Computed values

| compound | case | theory | remark | correlation energy U including structural relaxation [eV] |
|---|---|---|---|---|
| peroxide-type STH defect (q = +2) in a-InGaZnO<sub>4</sub> (270 K/ps quench) | on atoms within a few Å of an O site at the top of the valence band, originally bonded to Zn at 1.94 Å, Zn at 1.99 Å, Zn at 2.00 Å, In at 2.22 Å | HISS | a learned potential made the glass; not checked against measurements, and a related check on crystals missed; a single hole may be bound too weakly; one site in one model; includes a lasting rearrangement of the glass | -1.11 |
| interstitial O in amorphous In-Ga-Zn oxide (In:Ga:Zn = 4:1:1) | at a site where it rests at charge 0 as a peroxide ion, with O bonded to In at 2.16 Å, In at 2.18 Å, and O bonded to Zn at 2.07 Å, In at 2.32 Å, In at 2.40 Å | HSE06 (relaxed in HSE06) | a learned potential made the glass; not checked against measurements, and a related check on crystals missed; one site in one model | -0.85 |